First-principles data

When W diffusion along the Σ11 (332)[1-10] symmetric tilt grain boundary in bcc Mo is calculated with RPBE (remark: the same calculation in r2SCAN missed its lab check), the activation energy Q for diffusion parallel to [1-10], incl. any defect formation is 3.17 eV, the activation energy Q for diffusion parallel to [11-3], incl. any defect formation is 2.82 eV, the change in diffusion activation energy from bulk to boundary (direction of lowest activation energy) is -1.39 eV and the activation energy in the easiest direction minus the bulk value, plus the segregation energy is -1.38 eV. We ran ωB97M-V//ωB97X-D3(BJ) on an intermediate of the gas-phase ligand exchange Ni(EtCp)2 + Al(CH3)3 → Ni(EtCp)(CH3) + Al(EtCp)(CH3)2 (triplet spin state, new bonds formed and old bonds not yet broken) (remark: not checked against measurements) and found that its enthalpy relative to the separated reactants at 298 K is 10.2 kJ mol⁻¹. We ran DD-r2SCAN on Si on In's site next to a vacancy of In in zinc-blende InP in F-43m (in its lowest form at each charge) and found that its (−1/−2) charge transition level above the VBM is 0.76 eV, its pressure coefficient of ε(-1/-2) − EV is -23 meV/GPa and its d(EC − ET)/dp, -1/-2 level is 111 meV/GPa. When a near-interface N dangling bond back-bonded to two Si for Si3N4 on Si(001) (1.6 Å into the amorphous Si3N4 from interface 2, total charge -1, reaction: N-H → bare N + H in a nearby bond) is calculated with DFT-r2SCAN (remark: one path at one site in one model; the bonds that change differ from those named; the products have a lower arrangement; only H's modes are counted, with one too many at the saddle; not checked against measurements), the vibrational zero-point term in the forward activation barrier for ¹H is -0.130 eV, the ΔZPE of the forward barrier for D is -0.092 eV, the change in reverse barrier height due to zero-point energy, H case is -0.014 eV, the zero-point shift of the backward barrier, ²H is -0.010 eV, the ΔZPE of reaction for H is -0.116 eV and the zero-point vibrational energy (ZPVE) correction to the energy of reaction, deuterium case is -0.082 eV.